Calculated properties

Formula, Symmetry, Theory, Magnetic moment per atom [μB per atom]
Sr2Mn4Si3Ge, No. 38, BEEF-vdW, 0.79